Computed values

CsW2O6 (R3m), no spin / r²SCAN / energy of formation: -2.3 eV per atom
Cs2CuNbOTe3 (P21/c) / r²SCAN / energy of formation: -1.2 eV per atom
Bi₄SrNa₃OSe₇ (No. 1) / r2SCAN+rVV10 / energy of formation: -1.0 eV per atom
SrCa₁₄EuO₃₂ (No. 8) / r²SCAN / energy of formation: -2.1 eV per atom
CdCu₂O₄ (No. 70) / r²SCAN / energy of formation: -0.8 eV per atom
Cr₂Ge₃O₁₂ (No. 14) / r2SCAN+rVV10 / energy of formation: -1.7 eV per atom
OsNiSr₄O₈ (No. 65) / r²SCAN / energy of formation: -2.3 eV per atom
MgBiSbO₆ (No. 113) / r2SCAN+rVV10 / energy of formation: -1.7 eV per atom